Calculated properties

formula  symmetry  theory  density [g/cm³]  energy relative to competing phases [meV atom⁻¹]  cohesive energy per atom [eV atom⁻¹]
AuBO3  C2/m  r2SCAN  6.69  183  4.79